DFT results

Rh2Si (Pnma), (001) surface, outer planes as cut: Si/Rh/Rh/Si at depths of 0.0/0.7/1.5/2.1 Å, axes: 5.5 × 3.9 × 7.4 Å / rev-vdW-DF2 (remark: not checked against measurements) / work function Φ 4.98 eV
rutile TiO2 with 1 Be for Ti and 1 interstitial Be in 8 formula units, lowest arrangement found, stress-free, space group P1, the ideal rutile cell's axes a ≤ b, single domain at 0 K and fixed strain / GGA-PBEsol (remark: the same calculation in r2SCAN+rVV10 missed its lab check; the rutile cell is partly reconstructed; a very soft mode makes the permittivity uncertain along one axis; the cell is polar, so this may be a frozen ferroelectric's response; undoped rutile TiO2 comes out much too soft) / smallest eigenvalue of the static dielectric tensor 65.0 / intermediate principal value of the static permittivity tensor 79.2 / largest eigenvalue of the static dielectric tensor 338
HfZrO4 (Pc), vacancy of Zr, net spin 1 μB at charge -1 and 0 μB at charge -2 / r²SCAN (remark: such values missed their lab check) / effective phonon energy at charge -1, -1/-2 configuration coordinate 35 meV / lattice relaxation energy in charge state -2, starting from the relaxed structure of charge state -1 1.45 eV / Huang-Rhys parameter for charge state -2, from the relaxed geometry of charge state -1 34 / effective phonon energy at charge -2, -1/-2 configuration coordinate 38 meV / free-to-bound emission linewidth at 0 K (electron capture in charge state -1) 0.60 eV
bare Pt(111), one impact of a neutral 6.8 eV Xe atom, incident at 30° from the normal, on a line that passes 2.00 Å from Pt at the top and 1.15 Å from Pt at the top, slab at 0 K, at the moment of the greatest force on the projectile / RPBE on r2SCAN geometries (remark: not checked against measurements; one trajectory, not a mean) / PE vs. resting slab + distant projectile 4.59 eV
wurtzite AlN with Mg on 4.17% of the cation sites and Sn on 4.17% of the cation sites, stress-free, one quasi-random Al44Mg2Sn2N48 cell, uniform polarization reversal through the layered hexagonal structure / r2SCAN+rVV10 (remark: this method missed its lab check; real films switch at far lower fields) / intrinsic Ec from the steepest slope of the path (forward) 30.2 MV/cm / theoretical intrinsic coercivity from the steepest slope of the polarization-reversal path, backward 30.2 MV/cm
ion-pair production in the gas phase (e + ZrCl3(OAc) → ZrCl2(OAc)⁺ + Cl⁻ + e) / ωB97M-V//ωB97X-D3(BJ) (remark: not checked against measurements) / 0 K thermochemical threshold energy 7.85 eV
H loss from cyclo[CCHCHCHCHCH]* to the surface, giving cyclo[CCCHCHCHCH]* + H*, on Mo(110) / harmonic transition-state theory on optB88-vdW//rev-vdW-DF2 (remark: the same calculation in rev-vdW-DF2 missed its lab check on barriers) / log10(kf/s⁻¹) at 200 °C 5.0 / log10(kf/s⁻¹) at 300 °C 6.5 / log10(kf/s⁻¹) at 400 °C 7.5 / log10(k_rev/s⁻¹) at 300 °C, per site at unit coverages 0.8
gaseous InEt, name: ethylindium / ωB97M-V without VV10//ωB97X-D3(BJ) (remark: not checked against measurements) / isotropic static electronic polarizability 11.7 Å3
bare Ru(0001), HfI4 adsorbed on a full inhibitor layer of pyridine (bound by pyridine → pyridine*; 2.5 per nm²), less one molecule per cell,, 1.57 nm² cell / transition-state theory on r2SCAN+rVV10 (remark: not checked against measurements; the inhibitors move aside, over an unknown barrier; with estimated vibrations) / kB T² d ln k_des/dT for molecular desorption at 250 °C 3.97 eV / log10 of the frequency factor for molecular desorption in s⁻¹ at 250 °C 18.5 / log10 of the rate constant for non-dissociative desorption in s⁻¹ at 150 °C -28.8 / log10 of the rate constant for non-dissociative desorption in s⁻¹ at 250 °C -19.7 / log10 of the rate constant for non-dissociative desorption in s⁻¹ at 350 °C -13.6
atom of fluorine adsorbed on OH- and H-functionalized Ge(100)-2×1 (one of each on every dimer, OH groups aligned on the same side of the row), coverage 0.78 per nm² / HSE06-D3//r2SCAN+rVV10 (remark: not checked against measurements; a bond of the surface opens) / Ead (negative values indicate attraction to the surface) -3.17 eV / adsorption energy E_ads, with ½ E(F2) as the adsorbate reference -2.40 eV
w-Al0.67Sc0.33N:Y with Y at 8.33% of cation sites, (0001) film at -2% biaxial strain, one quasi-random Al28Sc16Y4N48 cell / GGA-PBEsol (remark: the same calculation in r2SCAN+rVV10 missed its lab check) / basal-plane high-frequency permittivity ε∞,11, 3 ∥ c 5.67 / high-frequency relative permittivity ε∞ along c 5.87
Si(111) with one H bonded to every outermost Si atom, etch step (*Si)3SiH + HCl(g) → (*Si)3SiCl + H2(g) (HCl replacing H), 1.15 nm² cell / RPBE//r2SCAN+rVV10 (remark: r2SCAN+rVV10 missed its lab check on barriers) / intrinsic barrier from the adsorbed state 1.52 eV / transition-state energy relative to the separated reactants 1.57 eV / reverse reaction barrier with the products still adsorbed 2.21 eV / maximum energy climb along the path through desorption, from any state to a later one 1.57 eV
reaction of the OH⁻ anion with GeHF2–SiH3 (model compound for SiGe) that cleaves the Ge–Si linkage in water, 3 further explicit waters, etchant at 1 mol/L, associative path / r2SCAN-D4/SMD//B3LYP-D4 (remark: this method missed its lab check; no saddle was found, so a constrained structure stands in for it; in ωB97M-V/SMD it lies below a neighboring minimum, so is no barrier from that side) / Gibbs free energy of the first transition state (Ge-O bond formation) relative to the separated reactants at 25 °C 28.8 kJ/mol
GeBr4 adsorbate on a hydroxylated α-Al2O3(0001) surface with a bridging OH coverage of 15.3 per nm², coverage 0.73 per nm², intact / r2SCAN+rVV10 / Q_Bader(adsorbate), net 0.03 e / VL shift upon adsorption -0.02 eV
gaseous tert-butanethiol (tBuSH), S atom (bonded to H and C), isolated molecule / PBEsol ΔSCF on r2SCAN+rVV10 geometries / S 2p3/2 CEBE (vs. vacuum, calibrated to one measured line) 168.80 eV / ΔEB(S 2p3/2) relative to S bound to 2 H in H2S(g) -1.40 eV
gaseous C6H6, name: benzene / ωB97M-V without VV10//ωB97X-D3(BJ) / permanent electric dipole moment 0.00 D / isotropic static electronic polarizability 10.2 Å3
(110) surface of NiF2, reaction Ni* + 2 F* + 2 Al(CH3)3(g) → Ni vacancy + Ni(CH3)2(g) + 2 AlF(CH3)2(g) at a top Ni atom (originally bonded to 5 F), 1.20 nm² cell / ωB97M-V//r2SCAN+rVV10 (remark: r2SCAN+rVV10 missed its lab check on which materials etch; another spin state is close in energy) / overall ΔE per removed atom 4.11 eV
gas-phase reaction Ge(NEt2)4 + H2S → Ge(NEt2)3(SH) + HNEt2 / ωB97M-V//PBE0-D3(BJ) (remark: not checked against measurements; a lower saddle may have been missed; the barrier from the reactants' complex may be much higher) / one-step barrier height in enthalpy at 298 K with respect to the free reactants 103.5 kJ/mol / GTS − ΣG(separated reactants) at 298 K and 1 bar, one step 158 kJ/mol / GTS − ΣG(separated reactants) at 500 K and 1 bar, one step 193 kJ/mol / GTS − ΣG(separated reactants) at 700 K and 1 bar, one step 228 kJ/mol
amorphous multicomponent oxide with In, Ga and Zn cations in a mole ratio of 1:1:2, O atom (neighbours Zn at 1.94 Å (which has 4 O), Ga at 1.98 Å (4 O), In at 2.24 Å (5 O), In at 2.32 Å (6 O); 2.32 Å from the defect) at an O vacancy (charge +2; the missing O was bonded to 2 Ga and 1 Zn; nearest metals Ga at 2.1 Å, Zn at 2.4 Å, Zn at 3.1 Å, Ga at 3.2 Å and Zn at 3.5 Å), 1 eV broadening, energy scale calibrated to ZnO's measured peak / r2SCAN with a full core hole (remark: such values missed their lab check; a learned potential made the glass) / oxygen K-edge XAS onset (0.25 Mb cross-section threshold) 532.10 eV / center of gravity of the O K-edge absorption from 528 to 548 eV 538.32 eV / O K-edge XANES peak energy (peak 1 of 2) 533.5 eV / O K-edge absorption peak energy (2nd of 2 peaks) 539.3 eV
C6* (chain) → CCCC* + C2* on Al-terminated Al3Ta(110), chain-C6: a chain of bare carbon atoms / rev-vdW-DF2 (remark: not checked against measurements) / reaction energy relative to isolated adsorbed species, without coadsorbate interactions 0.33 eV
clean C54-TiSi2(001) surface, reaction MoCl5 → MoCl4* + Cl* at a full inhibitor layer of pyridine (bound by pyridine → C5H4N* + H*; 3.8 per nm²), less one molecule per cell,, 1.57 nm² cell / optB88-vdW//r2SCAN+rVV10 (remark: not checked against measurements; the inhibitors move aside, over an unknown barrier; the slab has a lower form) / transition-state energy relative to the separated reactants -3.87 eV / transition-state energy relative to the adsorbed state 0.25 eV / ETS(inhibited) − ETS(uninhibited), each at its best site 2.93 eV
lacunar spinel Ta4GaSe8, r2SCAN structure / GGA-PBEsol / ρλ at constant λ 48.6 ×10⁻¹⁶ Ω m²
amorphous Ga-Zn oxide (Ga:Zn = 2:1), H atom (neighbours Ga at 1.58 Å (which has 2 O), Zn at 1.69 Å (3 O); nearest O at 2.22 and 2.42 Å) at an O vacancy holding one H (charge -1; as H on metal; the missing O was bonded to 2 Ga and 1 Zn; nearest metals Ga at 1.3 Å, Ga at 2.0 Å, Zn at 2.1 Å, Ga at 3.1 Å and Ga at 3.3 Å) / LAK on r2SCAN geometries (remark: such values missed their lab check, which had only other elements; a learned potential made the glass; metals trap two of the electrons, and in HSE06 such forms are almost never as stable as charge +1) / C_Q(²H) 0.095 MHz / electric field gradient asymmetry parameter 0.24
reaction TiCl4* + SiH3* → TiCl3* + SiH3Cl* on Si-terminated TiSi(210) (axes b < c < a) / harmonic transition-state theory on rev-vdW-DF2 (remark: this method missed its lab check on barriers) / 200 °C forward rate constant per site at unit coverages, log10(k/s⁻¹) 4.0 / 300 °C forward rate constant per site at unit coverages, log10(k/s⁻¹) 5.6 / 400 °C forward rate constant per site at unit coverages, log10(k/s⁻¹) 6.7 / log10(k_rev/s⁻¹) at 300 °C, per site at unit coverages 6.2
Pbcn ZrO2 (110) slab in vacuum (4 cation layers), indexed on a 5.0 × 5.6 × 5.2 Å cell, with 2 H2O taken up on each face per 39 Å² cell / PBEsol on r2SCAN+rVV10 geometries (remark: not checked against measurements) / relative energy of the parent bulk polymorph, referenced to bulk monoclinic P21/c 159.5 meV per cation
silicon nitride (Si3N4) (P63/m, hexagonal), β-Si3N4-type structure, in shear on (0001) along [-12-10], other stresses relaxed / r²SCAN / true stress in shear at 1.4% strain 1.54 GPa / true stress in shear at 3.5% strain 3.85 GPa / true stress in shear at 7% strain 7.64 GPa / true stress in shear at 10.5% strain 11.4 GPa / true stress in shear at 14% strain 15.0 GPa / true stress in shear at 17.5% strain 18.6 GPa
amorphous InGaZnO4 (a-InGaZnO4), O atom (bonded to 2 Ga and 1 Zn; 2.91 Å from the defect) at interstitial H (charge -1; as H on metal; nearest metals Ga at 1.6 Å, Ga at 2.6 Å, In at 2.7 Å, Zn at 2.9 Å and Ga at 3.0 Å) / HSE06 on r2SCAN geometries (remark: such values missed their lab check; a learned potential made the glass; usually not the lowest form at this charge) / ¹⁷O quadrupolar coupling constant C_Q 5.36 MHz
TiN(111) covered by 2/3 ML O + 1/3 ML OH, both on the N sites that continue the bulk lattice, Mo atom (in ClMoO2; bonded to 2 O and Cl, and to O of the surface) of the adsorbed product of the step O-H* + MoO2Cl2 → O-MoO2Cl* + HCl, coverage 1.08 per nm² / RPBE ΔSCF on r2SCAN+rVV10 geometries (remark: not checked against measurements; an idealized termination; the product may have lower forms; less sure for a transition metal in a compound) / ΔBE(Mo 3d5/2) vs. Mo bonded to 2 O and 2 Cl in MoO2Cl2(g) after adding Φ of the adsorbate-free surface -5.49 eV
amorphous multicomponent oxide with In, Ga and Zn cations in a mole ratio of 1:3:6, Zn atom (with a share of the trapped electrons; neighbours O at 2.00, 2.11 and 2.21 Å; nearest metal Zn at 2.50 Å; 1.53 Å from the defect) at an O vacancy (charge 0; the missing O was bonded to 1 Ga and 3 Zn; nearest metals Zn at 1.5 Å, Zn at 1.6 Å, Zn at 1.9 Å, Ga at 2.6 Å and Zn at 3.1 Å) / LAK ΔSCF on r2SCAN geometries (remark: not checked against measurements; a learned potential made the glass; includes a lasting rearrangement of the glass) / zinc 2p core-level binding energy minus its mean value in the film without defects 0.30 eV
the gas-phase dissociative ionization e⁻ + TaCl3(OtBu) → TaCl2(OtBu)⁺ + Cl + 2 e⁻ / B2GP-PLYP-D3(BJ)//ωB97X-D3(BJ) (remark: not checked against measurements) / 0 K thermochemical threshold energy 10.87 eV
amorphous multicomponent oxide with In, Ga and Zn cations in a mole ratio of 10:1:1, O atom (neighbours Zn at 1.99 Å (which has 4 O), In at 2.17 Å (5 O), In at 2.28 Å (6 O), In at 2.38 Å (6 O); 2.6 Å from the defect) at an O vacancy (charge +2; the missing O was bonded to 3 In; nearest metals In at 2.4 Å, In at 2.6 Å, In at 2.9 Å, In at 2.9 Å and Zn at 3.2 Å) / r2SCAN ΔSCF (remark: not checked against measurements; a learned potential made the glass; without the cell's charged background, about 0.2 eV higher per unit of positive charge) / oxygen 1s core-level binding energy minus its mean value in the film without defects 0.45 eV
gas-phase reaction MgCl(NHMe) → MgCl + NHMe / CCSD(T)//PBE0-D3(BJ) (remark: not checked against measurements) / bond dissociation enthalpy (BDE) at 298 K 309.4 kJ/mol